## cubic Ti-Mo-Tc compound TiMoTc2 in #225
phonons alone in PBEsol, at 300 K results
electron MFP at 300 K: 21.2 nm

## tetragonal Nb5Se4 (niobium selenide) in #87
phonons alone in PBEsol, at 300 K results
electron MFP at 300 K: 3.4 nm

## TiVC2 in R-3m
phonons alone in PBEsol, at 300 K results
electron MFP at 300 K: 5.1 nm

## monoclinic ScTi2N3 (scandium titanium nitride) in #12
phonons alone in PBEsol, at 300 K results
electron MFP at 300 K: 5.4 nm

## ullmannite-type PdSbSe
phonons alone in PBEsol, at 300 K results
electron MFP at 300 K: 7.8 nm

## rhombohedral Li2BaMg2Ge2 (lithium barium magnesium germanide) in #166
phonons alone in PBEsol, at 300 K results
electron MFP at 300 K: 12.3 nm

## Zr6C5 in C2/m
phonons alone in r²SCAN, at 300 K results
electron MFP at 300 K: 11.2 nm
phonon-limited electrical resistivity at 300 K (r2SCAN, including any spin-orbit correction): 20.39 micro-ohm cm

## La3Bi2Te in Immm
phonons alone in PBEsol, at 300 K results
electron MFP at 300 K: 10.7 nm

## Sc3SnN2 in P63/mmc
phonons alone in PBEsol, at 300 K results
electron MFP at 300 K: 17.3 nm

## tetragonal BaPd2P2 (barium palladium phosphide) in #139
phonons alone in PBEsol, at 300 K results
electron MFP at 300 K: 4.8 nm

## A15 V3Sb
the Boltzmann equation for a metal (on r²SCAN's electron-phonon coupling, with PBEsol's spin-orbit correction) results
electron MFP at 300 K: 3.0 nm
resistivity due to electron-phonon scattering at 300 K: 129.02 micro-ohm cm
r2SCAN resistivity of a square wire of width 8 nm at 300 K, including any spin-orbit correction: 163.1 micro-ohm cm
τ_Drude (300 K, r2SCAN, SOC-corrected where applicable): 11.9 fs
r2SCAN electrical resistivity anisotropy ratio (max/min, including any SOC correction): 1.00
phonon-limited resistivity at 300 K along the most conductive direction (r2SCAN, with any spin-orbit correction): 129.02 micro-ohm cm

## HfTi2O in Cmmm
phonons alone in PBEsol, at 300 K results
electron MFP at 300 K: 7.3 nm